{"compound": "Ga₃NP₂", "space_group": "#156", "method": "PET-OMat-S (machine-learned potential)", "atomic volume [Å³/atom]": 17.7}
{"compound": "KHCl₂", "space_group": "#166", "method": "AM05", "softest optical mode frequency at q = 0 (negative if unstable) [cm⁻¹]": 76.05}